Calculated properties

Crystal, Space group, System, Theory, Remark, Result
W3Pt, "Pm-3n, no. 223", (001) in-plane biaxial strain of +2%, vdW-DF-cx, -, electronic density of states near the Fermi level (within about 0.2 eV) 0.945 states/eV per atom
In3Te4, "R-3m, no. 166", +3% axial strain along [0001] at fixed cross-section, rVV10, -, electronic density of states near the Fermi level (within about 0.2 eV) 0.246 states/eV per atom; E(ε) − E(0) 3.371 meV per atom; longitudinal stress in uniaxial tension (+) or compression (−) 1.030 GPa
Ba2AgLiTe2F2, "P-4m2, no. 115", -, DD-RSH-CAM, -, calculated bandgap energy 3.4 eV
Pb3GeO5, "P-43m, no. 215", -, AM05, doubtful, m_h* (harmonic average over directions) 0.750 m0